Calculated properties

We ran HSE06 hybrid DFT on AgBiP2Se6 [R-3] and found that its calculated single-layer band gap is 2.35 eV.
We ran HSE06 hybrid DFT on C5H8NO4Tl [P2_1] and found that its calculated single-layer band gap is 4.45 eV.